Calculated properties

[r2SCAN] orthorhombic ZrTiNb₁₄ intermetallic [Cmmm, No. 65]: imaginary dielectric function ε_2 (interband only) at 3 eV = 18, imaginary dielectric function ε_2 (interband only) at 5 eV = 17
[r2SCAN] tetragonal Y₅IrPd₄ intermetallic [P4/mmm, No. 123]: imaginary dielectric function ε_2 (interband only) at 3 eV = 6.2, imaginary dielectric function ε_2 (interband only) at 5 eV = 10
[r2SCAN] Zr5Ti4Ir4 [I4/m]: imaginary dielectric function ε_2 (interband only) at 3 eV = 15, imaginary dielectric function ε_2 (interband only) at 5 eV = 12
[r2SCAN] NiRh3 [Pmmm]: imaginary dielectric function ε_2 (interband only) at 3 eV = 16, imaginary dielectric function ε_2 (interband only) at 5 eV = 4.3
[r2SCAN] LaY2ScSe4 [P2/m]: imaginary dielectric function ε_2 (interband only) at 3 eV = 1.3, imaginary dielectric function ε_2 (interband only) at 5 eV = 6.9
[r2SCAN] LaZnGa4 [Cmcm]: imaginary dielectric function ε_2 (interband only) at 0.5 eV = 121, imaginary dielectric function ε_2 (interband only) at 0.75 eV = 80, imaginary dielectric function ε_2 (interband only) at 1 eV = 60, imaginary dielectric function ε_2 (interband only) at 1.25 eV = 48, imaginary dielectric function ε_2 (interband only) at 1.5 eV = 35, imaginary dielectric function ε_2 (interband only) at 2 eV = 24
[r2SCAN] tetragonal Mg₂AgGa intermetallic [P4/mmm, No. 123]: imaginary dielectric function ε_2 (interband only) at 3 eV = 7.6, imaginary dielectric function ε_2 (interband only) at 5 eV = 1.8
[r2SCAN] tetragonal Rh₂PdCu₉ intermetallic [P4/mmm, No. 123]: imaginary dielectric function ε_2 (interband only) at 0.5 eV = 67, imaginary dielectric function ε_2 (interband only) at 0.75 eV = 42, imaginary dielectric function ε_2 (interband only) at 1 eV = 31, imaginary dielectric function ε_2 (interband only) at 1.25 eV = 26, imaginary dielectric function ε_2 (interband only) at 1.5 eV = 23, imaginary dielectric function ε_2 (interband only) at 2 eV = 18